Simulation summary

DFT (r2SCAN) predicts that the Al_Zr–Y_Hf pair in ordered Hf₀.₅Zr₀.₅O₂ (space group Pc) (ordered alloy, ground-state structure in each charge state) (remark: not checked against measurements) has a minimum principal component of the elastic dipole tensor for q = 0 (positive = expansive) of 3.9 eV, a P2 (q = 0), elastic dipole tensor eigenvalue with P1 ≤ P2 ≤ P3 (positive for expansion) of 10.9 eV and a largest principal value of the elastic dipole tensor in charge state 0 (positive for lattice expansion) of 11.7 eV.
HISS predicts that V_O with 2 N substituted for 2 adjacent O near the amorphous SiO₂/amorphous InGaZnO₄ interface (model 2) (z = 2.3 Å into amorphous InGaZnO₄, with z = 0 at interface 1) (remark: one site in one model; shallow levels aren't counted; involves a charge at which two N have bonded as N2 or its anion; the defect moves or rebonds away from this site; includes a wider rearrangement of the stack; its depth differs with its charge) has a stable charge state at the VBM of amorphous InGaZnO₄ of 6 e.
r2SCAN+rVV10 predicts that the reaction Hf-N + H2 → Hf-H + H-N of one molecule with one Hf-N bond in Hf₂Si₂O₅N₂ in the amorphous state (cleavage product of one typical scissile bond (2.46 Å), from attack at Hf bearing 5 O and 3 N, leaving-group N attached to 1 Si and 3 Hf at 94°, 94° and 127° to the original bond) (remark: a learned potential made the glass; other bonds change too) has a net charge on the attacked Hf by Bader partitioning of 2.49 e, a net Bader charge on the departing N of -1.80 e, a Bader charge of the molecule's attacking hydrogen of -0.50 e and a Bader charge on the transferred H atom of 0.45 e.
HISS gives a V_N–F complex near the Si₃N₄/polar GaN interface (interface 1, GaN (0001) (Ga face)/amorphous Si₃N₄, d = 1.5 Å into the Si₃N₄) (remark: one site in one model; a metastable level in HSE06; the defect moves or rebonds away from this site; the same calculation in HSE06 missed its lab check) an ε(+2/+1) − E_VBM, GaN of 2.57 eV and an ε(+1/0) − E_VBM, GaN of 1.37 eV.
DFT (r2SCAN) gives an O atom (bonded to 3 Ga; 3.45 Å from the defect) at an O vacancy holding two H (charge +2; as one H on metal and a hydroxyl; the missing O was bonded to 3 Ga; nearest metals Ga at 1.9 Å, Ga at 2.3 Å, Ga at 2.5 Å, Ga at 2.7 Å and Ga at 2.9 Å) in Ga₂O₃ in the amorphous state (remark: such values missed their lab check; a learned potential made the glass) a ¹⁷O C_Q of 5.21 MHz and an asymmetry parameter η of the electric field gradient tensor of 0.20.
RPBE on r2SCAN geometries predicts that In_B in TiB₂ (titanium diboride) (space group P6/mmm) (remark: not checked against measurements; may not be converged with the cell's size) has a solution energy of In relative to bulk In and bulk B of 8.65 eV.
RPBE//rev-vdW-DF2 predicts that the reaction SiHOC(CF3)(CHC(CF3)(O))* → SiOC(CF3)(CHC(CF3)(O))* + H* on Ir(100) (remark: not checked against measurements) has a reaction energy for separately adsorbed reactants and products of -0.54 eV.
DFT (r2SCAN) predicts that a knocked-on oxygen atom in Si₂N₂O (disilicon dinitride oxide) (sinoite lattice with c < b < a, 2-fold Si-coordinated site, cell size 200 atoms, temperature 0 K, [-0.18 0.26 1] knock-on, 61° off the vector to a bonded neighbour, N atom 2.5 Å ahead with a lateral offset of 1.3 Å, one simulation with 18.8 eV transferred to the struck atom) (remark: not checked against measurements) has an excess potential energy ΔE_pot over the pristine lattice at the trajectory's highest-energy snapshot of 15.63 eV.
rev-vdW-DF2 gives an ordered monolayer of the thiol C4H10S (R-SH → RS* + ½ H2, R = butyl) on clean θ-TaN(0001) (Ta-terminated) (molecules packed at 3.84 per nm², 2 to a cell) (remark: not checked against measurements; the uncoated surface has a lower, rebuilt form) a SAM formation energy per molecule vs the unfunctionalized surface and gas-phase precursor (negative if exothermic) of -3.21 eV and an area-normalised energy of reaction between the uncoated substrate and the vapour (negative when exothermic) of -12.3 eV/nm².
HSE06 on r2SCAN geometries predicts that an O atom (bonded to 1 In and 3 Zn; 3.04 Å from the defect) at interstitial H (charge -1; as a hydroxyl; nearest metals Zn at 2.4 Å, Zn at 2.4 Å, Zn at 2.5 Å, Zn at 2.6 Å and Zn at 2.6 Å) in In-Zn-O in the amorphous phase (In:Zn at. ratio 1:5) (remark: such values missed their lab check; a learned potential made the glass; it may ionize in a larger cell; metals trap two of the electrons, and in HSE06 such forms are almost never as stable as charge +1; includes a lasting rearrangement of the glass) has a ¹⁷O C_Q of 2.38 MHz.
BEEF-vdW on rev-vdW-DF2 geometries gives an ordered monolayer of the amine C8H19N (R-NH2 → RNH2*, R = octyl) on clean GaN(101̄0) (molecules packed at 4.06 per nm², 2 to a cell) (remark: this kind of calculation missed its lab check; such changes were mostly too negative; protons moved, so the layer isn't quite the equation's product) a Φ_coated − Φ_uncoated (step in E_vac at zero band bending) of -1.50 eV.
RPBE ΔSCF on r2SCAN+rVV10 geometries predicts that an O atom (bonded to C, and to W of the surface) of intact adsorbed W(CO)6 on pristine W(110) (adsorption density 0.88 nm⁻²) (remark: its lab check passed, but had no case like this; partly dissociated, with a bond stretched by over 18%; at best metastable, as a reacted form is lower) has an O 1s BE (vs. EF, one-point calibration to experiment) of 531.05 eV.
r2SCAN+rVV10//rev-vdW-DF2 predicts that SiCl₃* dissociation into SiCl₂* and Cl* on Si-terminated NiSi₂(111) with 7.8 preadsorbed O atoms per nm² (periodic surface cell of 1.15 square nanometres) (remark: the same calculation in rev-vdW-DF2 missed its lab check on clean surfaces' barriers; the layer has a lower arrangement that the search missed; the surface itself rearranges; counts from the reactant's rearranged layer; the search may have missed a lower arrangement of the layer; may include a further rebuilding of the surface) has a change in apparent activation energy relative to the clean surface, both measured from the gas phase of -0.19 eV.
DFT (r2SCAN) predicts that a free-standing 1.17 nm diameter [2-1-10] nanowire of VSi2 (space group P6222) (39 atoms per repeat, as V13Si26, 300 K, current along the wire, by projection on atomic spheres) (remark: partly reconstructed from the ideal cut; magnetic here, unlike the bulk, perhaps spuriously) has a G_undercoordinated/G_total (ballistic) of 76.0 %.
r2SCAN+rVV10//rev-vdW-DF2 predicts that RuCp2 adsorbed on Ru(10-11) (remark: the same calculation in rev-vdW-DF2 missed its lab check on binding energies) has a ΔG of adsorption at 300 °C and a pressure of 10 Pa, harmonic adsorbate model of -0.19 eV and a ΔG of adsorption at 400 °C and a pressure of 10 Pa, harmonic adsorbate model of 0.06 eV.
RPBE//rev-vdW-DF2 predicts that the reaction Co(tmeda)Cl2(g) + 5/3 AlI3(g) → CoAl(s) + 2/3 AlCl3(g) + 1/2 C2H4(g) + 2 HCN(g) + 5/2 I2(g) + 3 CH4(g) (tmeda: tetramethylethylenediamine) (remark: this method missed its lab check, putting depositions too far uphill) has a ΔE_elec of reaction of 2.55 eV, a reaction Gibbs energy at 200 °C with all gaseous species at partial pressures of 1 bar of -2.14 eV, a reaction Gibbs energy at 300 °C with all gaseous species at partial pressures of 1 bar of -3.00 eV and a reaction Gibbs energy at 400 °C with all gaseous species at partial pressures of 1 bar of -3.85 eV.
r2SCAN+rVV10 gives a gain peak (mostly the O-H stretch of hydrogen-bonded OH bonded to Ga and In; the higher in wavenumber of 2 such) in the infrared difference spectrum (after less before, reacting groups only, field normal to the surface, 20 cm-1 line width) of the step O-H* + O-WF5* → (O)2WF4* + HF (earlier: WF6 binds at O-H and loses F as HF) on amorphous InGaZnO4 with 6.9 OH per nm² (1.2 nm² cell) (remark: not checked against measurements; one small patch, and a learned potential made the glass; the product may have lower forms) an IR intensity increase ΔI per cell, as one line of the same peak height of 47 km/mol.
hybrid DFT (HSE06) predicts that the Hf_Si–V_N pair in beta-trisilicon tetranitride (charge -2, spin 1/2, on the N site with 3 Si at a mean 1.74 Å, about Cs symmetry, nucleus: N with 3 Si at 1.72 to 1.74 Å, 3.6 Å from the atom with the most spin, mean of 2 alike) has a ¹⁴N A-tensor eigenvalue of smallest magnitude of 5.40 MHz, a principal component of A(¹⁴N) with the second-largest magnitude of 5.49 MHz, a largest-magnitude principal value of the ¹⁴N hyperfine tensor of 9.13 MHz and a core-polarization contribution to the ¹⁴N isotropic hyperfine coupling constant of -0.99 MHz.
PW6B95-D3(BJ)//ωB97X-D3(BJ) gives the protolytic elimination of HI from HfI₄ + CH₃SH to form Hf(CH₃S)I₃ in the gas phase (remark: the same calculation in ωB97M-V missed its lab check on activation energies) a singlet TS enthalpy relative to isolated reactants (T = 298 K) of 53.5 kJ mol⁻¹.
DFT-PBEsol gives layered hexagonal (held flat) Al0.75Sc0.25N with O on 6.25% of the anion sites and compensating vacancies on 2.08% of the cation sites (clamped to the wurtzite phase's (0001) plane at +1% biaxial strain, one quasi-random Al35Sc12N45O3 cell) (remark: not checked against measurements) a lattice parameter a of 3.260 Å and a lattice constant c of 4.402 Å.
DFT-PBEsol predicts that Ba- and Nb-codoped o-ZrO₂ (Pca2₁), Ba at 6.25% and Nb at 12.5% of the cation sublattice (σ = 0, Zr₂₆Nb₄Ba₂O₆₄ SQS (one configuration), homogeneous P reversal through P4_2/nmc) (remark: the same calculation in r2SCAN+rVV10 missed its lab check; real films switch at far lower fields) has an intrinsic coercive field from the maximum slope of the switching path, forward of 9.1 MV/cm and an intrinsic Ec from the steepest slope of the path (backward) of 9.8 MV/cm.
HSE06 on r2SCAN geometries predicts that an In atom (bonded to 5 O; 2.64 Å from the defect) at an O vacancy holding one H (charge -1; as H on metal; the missing O was bonded to 3 In and 1 Ga; nearest metals Ga at 1.9 Å, In at 2.4 Å, In at 2.6 Å, In at 2.7 Å and In at 3.1 Å) in In-Ga-O in the amorphous phase (In:Ga at. ratio 1:1) (remark: such values missed their lab check, which had only other elements; a learned potential made the glass; it may ionize in a larger cell; metals trap two of the electrons, and in HSE06 such forms are almost never as stable as charge +1; includes a lasting rearrangement of the glass) has a ¹¹⁵In quadrupole coupling C_Q (eQV_zz/h) of 131 MHz.
HSE06-D3(BJ)//r2SCAN+rVV10 predicts that the ligand transfer F* + TaCl5 → Cl* + TaFCl4, which hands Cl to a top Al atom (originally bonded to 3 O and 3 F) on (0001) surface of fluorinated α-Al₂O₃, 15.3 F atoms/nm² (in-plane supercell area: 1.37 nm2) (remark: r2SCAN+rVV10 missed its lab check on barriers; a lower path may exist; a surface atom is also pulled from its site; the product has a lower form) has an overall barrier height with desorption, max(Ej − Ei) for state j after state i of 3.06 eV.
PBEsol on HSE06 geometries gives an O vacancy (charge +2; 1.2 Å into the amorphous Al2O3 from the interface; nearest its centre are O at 1.6 Å, Al at 2.0 Å and O at 2.6 Å) in a stack of bilayer of a-Al₂O₃ on top of a-InGa₃Zn₂O₈ (remark: atoms' shifts narrowly missed their lab check; one small model of the interface; includes a wider rearrangement of the stack; atoms move off their sites) a defect-induced initial-state ΔEB(O 1s) for one atom at a distance of 3.3 Å from the defect center of -0.20 eV, a defect-induced initial-state ΔEB(Al 2p) for one atom at a distance of 3.4 Å from the defect center of 0.90 eV, a defect-induced initial-state ΔEB(Ga 2p) for one atom at a distance of 3.4 Å from the defect center of 0.29 eV, a defect-induced initial-state ΔEB(Zn 2p) for one atom at a distance of 3.5 Å from the defect center of 0.29 eV and a defect-induced initial-state ΔEB(O 1s) for one atom at a distance of 3.6 Å from the defect center of 0.16 eV.